1. monoclinic Cu10Pt13Na10Cs2 (C2/m): r2SCAN meta-GGA Young's modulus 59 GPa
2. monoclinic Gd22Pb2O35 (P2/m): r2SCAN meta-GGA density 8.36 g/cm³, decomposition energy (negative if stable) 53 meV/atom, atomisation energy per atom 6.78 eV per atom
3. Ba3Bi4O12 (Im-3m): r2SCAN meta-GGA atomic volume 17 Å³ per atom
4. rhombohedral Ti4InN5(0001) slab (R-3m): r2SCAN meta-GGA electron work function 4.0 eV
5. Sr3La4Ge13 (Cmcm): r2SCAN meta-GGA lowest optical phonon frequency at Γ -15 cm⁻¹, maximum phonon frequency ω_max at the Gamma point (no NAC) 253 cm⁻¹
6. Na3SnGe2P3 (Cm): r2SCAN meta-GGA atomic volume 23 Å³ per atom
7. In6Al6SbAs11 (P2221): r2SCAN+rVV10 heat of formation -0.4 eV per atom
8. monoclinic WSn3Te5 (Pc), start: r²SCAN: GW (G₀W₀@r2SCAN) calculated VBM–CBM gap 0.9 eV
9. cubic Sc3SbS3(100) slab (I4132): r2SCAN meta-GGA ionization potential (IP) 4.6 eV
10. tetragonal Bi4Li5S9(310) slab (I4/mmm): r2SCAN+rVV10 electron work function 5.1 eV
11. hexagonal Al2BiO3F3 (P63cm): r2SCAN+D4 bulk modulus K 76 GPa
12. monoclinic TcBa2CsO6 (P21/c): r2SCAN meta-GGA density 5.77 g/cm³, decomposition energy (negative if stable) 47 meV/atom, atomisation energy per atom 5.04 eV per atom